RuSi (space group Pnma) was studied in PET-OMat-S (machine-learned potential), where its total energy with respect to the CsCl structure type equals 57.75 meV per atom.